Within TASK, In3S4 [Fd-3m, cubic] (+1% (001) biaxial strain) is found to have a density of states within about 0.4 eV of the Fermi level of 0.336 states/eV per atom.

TaNbC2 [P-6m2, hexagonal] (P = 10 GPa) was studied in MS0, where its volume equals 10.7 Å³/atom.